Ta₄N₅ [I4/m, No. 87], boron diffusing interstitially, parallel to [001], where diffusion is fastest | r2SCAN+rVV10 + harmonic transition-state theory on rescaled r2SCAN geometries and vibrations (remark: not checked against measurements; the barrier for three-dimensional diffusion is at rougher settings; one hop wasn't confirmed by a DFT saddle, so a barrier may be higher; a lower path may have been missed; most of the impurity would be trapped at vacancies, so a measured diffusivity would be lower) | base-10 logarithm of the diffusivity D (m²/s) at 100 °C -37.3 | base-10 logarithm of the diffusivity D (m²/s) at 400 °C -23.3 | base-10 logarithm of the diffusivity D (m²/s) at 800 °C -16.9 | activation energy for diffusion from the Arrhenius slope at 400 °C 2.32 eV | log10 D0 (D0 in m²/s, T = 400 °C) -6.0
Hf on Si's site near the interface of monoclinic HfO2(001) on amorphous SiO2, interface 2, depth 1.6 Å into a-SiO₂, 4 oxygen neighbors | DFT-r2SCAN (remark: one site in one model; one charge is only metastable; includes a wider rearrangement of the stack; the same calculation in HSE06 missed its lab check) | Et − EV (0/-1, m-HfO₂) 4.79 eV